DFT results

Q: What does HSE06 + Boltzmann transport with a constant mean free path give for Ca3Tl5 (Cmcm) (r2SCAN structure, axes b < a < c) (remark: the same calculation in r2SCAN missed its lab check)?
A: The effective carrier density derived from the magnitude of the averaged Hall coefficient at 295 K is 4.46 ×10²² cm⁻³ and the μ_Hall/ℓ (T = 295 K, MFP ℓ in nm) is 0.542 cm²/Vs.

Task: estimate the PBEsol + Boltzmann transport with a constant mean free path result for tetragonal Pt₃Sb (I4/mmm) (at the r2SCAN equilibrium geometry) (remark: the same calculation in r2SCAN missed its lab check; so anisotropic that a polycrystal's value can lie far from the mean).
Answer: effective carrier density derived from the magnitude of the averaged Hall coefficient at 295 K 0.677 ×10²² cm⁻³ and μ_Hall/ℓ (T = 295 K, MFP ℓ in nm) 1.73 cm²/Vs

Task: estimate the PBEsol + Boltzmann transport with a constant mean free path result for YNiGa4 (Cmcm) (r2SCAN structure, axes a < c < b) (remark: the same calculation in r2SCAN missed its lab check).
Answer: effective carrier density derived from the magnitude of the averaged Hall coefficient at 295 K 2.86 ×10²² cm⁻³ and μ_Hall/ℓ (T = 295 K, MFP ℓ in nm) 1.37 cm²/Vs

Q: What does LAK + Boltzmann transport with a constant mean free path give for BaTl4 (C2/m) (r2SCAN structure, axes b < c < a) (remark: the same calculation in r2SCAN missed its lab check)?
A: The effective carrier density derived from the magnitude of the averaged Hall coefficient at 295 K is 1.29 ×10²² cm⁻³ and the μ_Hall/ℓ (T = 295 K, MFP ℓ in nm) is 1.75 cm²/Vs.

Q: What does LAK + Boltzmann transport with a constant mean free path give for Pd3Pb2Te2 (Pmmn) (r2SCAN structure, axes a < c < b) (remark: the same calculation in r2SCAN missed its lab check)?
A: The effective carrier density derived from the magnitude of the averaged Hall coefficient at 295 K is 1.69 ×10²² cm⁻³ and the μ_Hall/ℓ (T = 295 K, MFP ℓ in nm) is 1.06 cm²/Vs.

Q: What does LAK + Boltzmann transport with a constant mean free path give for monoclinic Cu₈Rb₃Se₆ (C2/m) (relaxed using the r2SCAN functional, b the shortest axis and a the longest) (remark: the same calculation in r2SCAN missed its lab check; so anisotropic that a polycrystal's value can lie far from the mean)?
A: The effective carrier density derived from the magnitude of the averaged Hall coefficient at 295 K is 1.05 ×10²² cm⁻³ and the μ_Hall/ℓ (T = 295 K, MFP ℓ in nm) is 1.08 cm²/Vs.

Task: estimate the PBEsol + Boltzmann transport with a constant mean free path result for orthorhombic PbSr₂Ge₂ (Cmmm) (r2SCAN-optimized geometry with lattice parameters a < c < b) (remark: the same calculation in r2SCAN missed its lab check).
Answer: effective carrier density derived from the magnitude of the averaged Hall coefficient at 295 K 2.61 ×10²² cm⁻³ and μ_Hall/ℓ (T = 295 K, MFP ℓ in nm) 1.10 cm²/Vs

Q: What does LAK + Boltzmann transport with a constant mean free path give for orthorhombic In₂PtSr (Cmcm) (r2SCAN-optimized geometry with lattice parameters a < c < b) (remark: the same calculation in r2SCAN missed its lab check)?
A: The effective carrier density derived from the magnitude of the averaged Hall coefficient at 295 K is 3.02 ×10²² cm⁻³ and the μ_Hall/ℓ (T = 295 K, MFP ℓ in nm) is 1.10 cm²/Vs.

Q: What does r²SCAN + Boltzmann transport with a constant mean free path give for orthorhombic SnNiSc (Pnma) (r2SCAN-optimized geometry with lattice parameters b < a < c) (remark: this method missed its lab check; so anisotropic that a polycrystal's value can lie far from the mean)?
A: The effective carrier density derived from the magnitude of the averaged Hall coefficient at 295 K is 1.79 ×10²² cm⁻³ and the μ_Hall/ℓ (T = 295 K, MFP ℓ in nm) is 1.96 cm²/Vs.

Q: What does r²SCAN + spin-orbit coupling + Boltzmann transport with a constant mean free path give for Heusler InZrAu₂ (at the r2SCAN equilibrium geometry) (remark: the same calculation in r2SCAN missed its lab check)?
A: The effective carrier density derived from the magnitude of the averaged Hall coefficient at 295 K is 1.37 ×10²² cm⁻³ and the μ_Hall/ℓ (T = 295 K, MFP ℓ in nm) is 3.11 cm²/Vs.

Q: What does LAK + Boltzmann transport with a constant mean free path give for TaPt3 (P21/m) (r2SCAN structure, axes a < b < c) (remark: the same calculation in r2SCAN missed its lab check; so anisotropic that a polycrystal's value can lie far from the mean)?
A: The effective carrier density derived from the magnitude of the averaged Hall coefficient at 295 K is 1.24 ×10²² cm⁻³ and the μ_Hall/ℓ (T = 295 K, MFP ℓ in nm) is 1.74 cm²/Vs.

Q: What does r²SCAN + spin-orbit coupling + Boltzmann transport with a constant mean free path give for CrB-type NiHf (r2SCAN-optimized geometry with lattice parameters a < c < b) (remark: the same calculation in r2SCAN missed its lab check)?
A: The effective carrier density derived from the magnitude of the averaged Hall coefficient at 295 K is 28.0 ×10²² cm⁻³ and the μ_Hall/ℓ (T = 295 K, MFP ℓ in nm) is 0.154 cm²/Vs.

Task: estimate the LAK + Boltzmann transport with a constant mean free path result for NiAs-type IrSn (P63/mmc) (r2SCAN structure) (remark: the same calculation in r2SCAN missed its lab check).
Answer: effective carrier density derived from the magnitude of the averaged Hall coefficient at 295 K 8.00 ×10²² cm⁻³ and μ_Hall/ℓ (T = 295 K, MFP ℓ in nm) 0.700 cm²/Vs

Q: What does r²SCAN + spin-orbit coupling + Boltzmann transport with a constant mean free path give for Ru2B3 (P63/mmc) (r2SCAN structure) (remark: the same calculation in r2SCAN missed its lab check)?
A: The effective carrier density derived from the magnitude of the averaged Hall coefficient at 295 K is 2.83 ×10²² cm⁻³ and the μ_Hall/ℓ (T = 295 K, MFP ℓ in nm) is 1.49 cm²/Vs.

Q: What does PBEsol + Boltzmann transport with a constant mean free path give for hexagonal AlPtHf (P6̄2m) (at the r2SCAN equilibrium geometry) (remark: the same calculation in r2SCAN missed its lab check; so anisotropic that a polycrystal's value can lie far from the mean)?
A: The effective carrier density derived from the magnitude of the averaged Hall coefficient at 295 K is 1.28 ×10²² cm⁻³ and the μ_Hall/ℓ (T = 295 K, MFP ℓ in nm) is 3.14 cm²/Vs.

Q: What does HSE06 + Boltzmann transport with a constant mean free path give for half-Heusler MgNiSb (F-43m) (r2SCAN structure) (remark: the same calculation in r2SCAN missed its lab check)?
A: The effective carrier density derived from the magnitude of the averaged Hall coefficient at 295 K is 2.94 ×10²² cm⁻³ and the μ_Hall/ℓ (T = 295 K, MFP ℓ in nm) is 2.03 cm²/Vs.

Task: estimate the r²SCAN + Boltzmann transport with a constant mean free path result for tetragonal Ni₂SrSb₂ (I4/mmm) (at the r2SCAN equilibrium geometry) (remark: this method missed its lab check).
Answer: effective carrier density derived from the magnitude of the averaged Hall coefficient at 295 K 4.60 ×10²² cm⁻³ and μ_Hall/ℓ (T = 295 K, MFP ℓ in nm) 0.938 cm²/Vs

Task: estimate the r²SCAN + Boltzmann transport with a constant mean free path result for orthorhombic PbAu₂P₂ (Cmcm) (r2SCAN-optimized geometry with lattice parameters a < c < b) (remark: this method missed its lab check; the bands' parts of the mean Hall coefficient nearly cancel, so unequal scattering could change even its sign).
Answer: effective carrier density derived from the magnitude of the averaged Hall coefficient at 295 K 5.70 ×10²² cm⁻³ and μ_Hall/ℓ (T = 295 K, MFP ℓ in nm) 0.692 cm²/Vs

Q: What does r²SCAN + Boltzmann transport with a constant mean free path give for Pd5GaAs (P4/mmm) (r2SCAN structure) (remark: this method missed its lab check; the bands' parts of the mean Hall coefficient nearly cancel, so unequal scattering could change even its sign)?
A: The effective carrier density derived from the magnitude of the averaged Hall coefficient at 295 K is 3.52 ×10²² cm⁻³ and the μ_Hall/ℓ (T = 295 K, MFP ℓ in nm) is 0.475 cm²/Vs.

Task: estimate the PBEsol + Boltzmann transport with a constant mean free path result for orthorhombic Ga₃Pt₅ (Cmmm) (r2SCAN-relaxed structure, c < a < b) (remark: the same calculation in r2SCAN missed its lab check; the lattice has imaginary phonons at 295 K in one or more functionals; so anisotropic that a polycrystal's value can lie far from the mean).
Answer: effective carrier density derived from the magnitude of the averaged Hall coefficient at 295 K 2.15 ×10²² cm⁻³ and μ_Hall/ℓ (T = 295 K, MFP ℓ in nm) 1.99 cm²/Vs

Task: estimate the r²SCAN + spin-orbit coupling + Boltzmann transport with a constant mean free path result for hexagonal PbGa₅Ba₅ (P6̄m2) (at the r2SCAN equilibrium geometry) (remark: the same calculation in r2SCAN missed its lab check; may not be converged).
Answer: effective carrier density derived from the magnitude of the averaged Hall coefficient at 295 K 0.777 ×10²² cm⁻³ and μ_Hall/ℓ (T = 295 K, MFP ℓ in nm) 2.12 cm²/Vs

Q: What does r²SCAN + Boltzmann transport with a constant mean free path give for cubic ZnNi₄Zr (F4̄3m) (at the r2SCAN equilibrium geometry) (remark: this method missed its lab check; the bands' parts of the mean Hall coefficient nearly cancel, so unequal scattering could change even its sign)?
A: The effective carrier density derived from the magnitude of the averaged Hall coefficient at 295 K is 2.12 ×10²² cm⁻³ and the μ_Hall/ℓ (T = 295 K, MFP ℓ in nm) is 1.79 cm²/Vs.